Co4GeSi7 (Fd-3m) by r2SCAN -> shear modulus 75 GPa, Young's modulus 198 GPa
BaSrSi2N4 (Pbcm) by HSE06 -> theoretical band gap 3.98 eV
ordered RuAs0.5P0.5 (P21/m) by r2SCAN+rVV10 -> density 8.99 g/cm³, energy above competing phases 46 meV/atom, cohesive energy 5.47 eV/atom, states at Fermi level 0.17 per eV per atom
SnP2O7 (P63/m) by G0W0@r2SCAN -> theoretical band gap by G0W0 8.03 eV
Pt3Ga2GeSi3 (Imm2), (051) surface by r2SCAN -> surface energy 1.03 J/m²
FeCo2Si3 (P212121) by r2SCAN (remark: the magnetic order is undecided) -> largest atomic moment 0.93 μB, magnetisation 0.36 T, size of the spin polarisation at Fermi level 97 %, lead of parallel spins over the best other order 1 meV per magnetic atom
Ga3BAs4 (Pmn21), H interstitial (H_i) by the study of a defect (r2SCAN, against HSE06's band edges) -> defect's formation energy in mid-gap, under the growth that favours it 1.48 eV
Hf2IrN2 (I4/mmm) by r2SCAN -> formation energy -1.60 eV per atom